Calculated properties

formula & space group & theory & remark & result \\
\hline
LaPrZr2O7 & #74 & r2SCAN shifted to the HSE06 gap & 4f levels left out & direct optical absorption onset E_onset at 1 μm⁻¹ 5.88 eV; calculated absorption threshold measured from the band-gap energy 0.47 eV; direct optical absorption onset E_onset at 10 μm⁻¹ 6.39 eV; direct contribution to the absorption coefficient at 589 nm 0.00 per μm; ideal solar cell efficiency for a 0.5 μm thick absorber with direct absorption only 0.0 % \\
Ca2RhIr3Ga4 & #115 & DFT (r2SCAN) & - & calcium 3d density of states at the Fermi energy per eV per calcium atom 0.14; rhodium 4d density of states at the Fermi energy per eV per rhodium atom 0.32; iridium 5d density of states at the Fermi energy per eV per iridium atom 0.36; gallium 4s density of states at the Fermi energy per eV per gallium atom 0.051; gallium 4p density of states at the Fermi energy per eV per gallium atom 0.27 \\
MoNi4 & I4/m & DFT (r2SCAN) & - & DOS at the Fermi level 1.06 per eV per atom \\
KInSbH & #160 & r2SCAN+rVV10 & - & E_f -0.4 eV per atom \\
ScCu2Ge2 & #139 & DFT (r2SCAN) & - & atomic volume 16 Å3/atom \\
Y4PdPt3 & Pmm2 & DFT (r2SCAN) & - & CIELAB lightness L* 73; a* value -1; yellowness (b*) -3; metric chroma C*ab 3 \\
BaNdSn2S6 & #26 & DFT (r2SCAN) & - & E_f -1.4 eV per atom \\
SrCuAgSb2 & #119 & r2SCAN+rVV10 & - & Cu quadrupolar coupling constant CQ (absolute value) 2.90 MHz; frequency of the uppermost Cu NQR line 1.45 MHz; electric field gradient (EFG) Vzz at silver nuclei -1.12 ×10²¹ V/m²; EFG asymmetry parameter η at the Ag site 0.00; electric field gradient (EFG) Vzz at antimony nuclei 26.7 ×10²¹ V/m²; EFG asymmetry parameter η at the Sb site 0.04 \\